Simulation summary

At the DFT-PBEsol level, Zn2SeS (space group P-4m2) shows an incompressibility of 72 GPa.
According to PBE+D3(BJ), triclinic Sb2 Se1 Te2 (space group P1) has a length of lattice vector a of 4.192 Å, a unit-cell parameter b of 10.11 Å and a lattice parameter c of 11.08 Å.
At the DFT-r2SCAN level, He_{i} (q = 0) in CuAu-type copper indium diselenide (32-atom cell) shows a largest atomic shift in the host crystal of 0.083 Å.
According to DFT (LDA), a free-standing 2D crystal of hexagonal BN (boron nitride) (space group P-6m2) (2 layers) has an energy of cleavage of 0.19 J m⁻².
At the PBE+D3(BJ) level, Se_{S} (q = 0) (site 2 of 3) in monoclinic Pt3 S3 Se2 Te1 (space group Cm) (27-atom cell, from the pure elements) shows a formation energy E_f of 0.07 eV.
At the DFT (LDA) level, rock-salt yttrium mononitride(0 0 1) surface (space group Fm-3m) (9.7 Å film) (remark: doubtful: it includes the strain energy of another functional's geometry) shows an E_surf of 1.26 J m⁻².
According to RPBE, the (110) surface of CoNiAl2 (space group P4/mmm) (6.0 Å film) has an electron work function of 4.67 eV.
According to DFT-PBEsol, B_{C} in tetragonal C2 Mo1 Si1 (space group P-4m2) (25% B) has a density of states within about 0.4 eV of the Fermi energy of 0.571 states/eV per atom.
According to MACE-MPA-0+D3(BJ) (machine-learned potential), monoclinic C2 Ge3 O4 Si1 (space group C2) has a volume of 12.4 Å³/atom.
At the Stillinger-Weber (force field) level, rhombohedral Cd1 S2 Se4 Zn5 (space group R3) shows a modulus of rigidity (Hill average) of 34.26 GPa, an E_VRH of 89.52 GPa, a stiffness matrix element C11 of 127.6 GPa, a stiffness matrix element C12 of 57.60 GPa, a stiffness matrix element C13 of 49.23 GPa and a stiffness matrix element C33 of 126.6 GPa.
According to DFT-PBEsol, C_{i} (q = 0) in MnP-type platinum silicide (32-atom cell) has a largest atomic shift in the host crystal of 0.375 Å.
At the DFT (LDA) level, a free-standing 2D crystal of Pb2 S1 Se1 (remark: doubtful: it includes the strain energy of another functional's geometry) shows an enthalpy of mixing from the two-dimensional end members PbSe and PbS of the same structure type of 0.960 meV per atom.
According to DFT-PBE, a (110)-cut slab of LiZnP (lithium zinc phosphide) (about 14 Å thick) has a length of lattice vector a of 4.064 Å, a unit-cell parameter b of 5.747 Å, an average distance from each atom to its closest neighbor of 2.452 Å and a thickness between the outermost atoms of 12.58 Å.
According to DFT-PBEsol, trigonal Ge3 Si1(11-20) surface (space group P3m1) (7.9 Å film, hydrogen-capped) has an electron affinity χ of 3.32 eV.
At the DFT-r2SCAN level, Sn_{Sb} (next to 1 Cd and 3 In) in trigonal SrInCdSb2 (strontium indium cadmium antimonide) (space group P3m1) (25% Sn) shows a length of lattice vector a of 4.873 Å, a lattice parameter c of 7.714 Å, an average distance from the dopant site to its 4 nearest neighbors of 2.933 Å and a ΔV/V (per-atom volumes) of -1.062 %.
At the PBE+D3(BJ) level, C_{N} (site 2 of 2) in β-silicon nitride (space group P6_3/m) (12.5% C) shows a net magnetic moment of the simulation cell (spin only) of 1 Bohr magnetons and a highest spin moment of any atom of 0.758 Bohr magnetons.
According to PET-OMAD-S (machine-learned potential), Ba2Sn5Ge (space group Amm2) has an incompressibility of 32 GPa.
At the DFT-PBEsol level, the (1 1 0) facet of cubic HfCoSi (hafnium cobalt silicide) (space group F-43m) (8.1 Å film) shows an electron work function of 3.82 eV.
At the DFT (LDA) level, the (11-20) facet of rhombohedral CaCN2 (calcium cyanamide) (space group R-3m) (9.3 Å film) shows an ionization energy of 4.64 eV.
At the PBE+D3 level, the (0 0 1) facet of monoclinic CuP2 (copper diphosphide) (space group P2_1/c) (13.9 Å film) shows an electron affinity χ of 5.12 eV.
According to DFT-PBEsol, the (11-20) facet of trigonal TiWTaC3 (titanium tungsten tantalum carbide) (space group P3m1) (4.6 Å film) has an average distance from each atom to its closest neighbor of 2.093 Å, a film thickness measured between the outermost atomic centers of 3.243 Å and a shortest interatomic distance of 2.035 Å.
According to DFT-r2SCAN, orthorhombic Zn2SiO4 (zinc silicate) (space group Pbam) has a reciprocal of the direction-averaged inverse hole effective mass of 1.165 m₀.
At the LDA+SOC level, hexagonal Al2 S1 Se1 (space group P-6m2) shows an average electron effective mass of 0.48 m₀.
According to revPBE, V_{Zn} (q = 0) (next to 3 Se and 1 Te) in trigonal Hg1 Se1 Te2 Zn2 (space group P3m1) (24-atom cell, from the pure elements) (remark: doubtful: it includes the strain energy of another functional's geometry) has a formation energy E_f of 1.78 eV.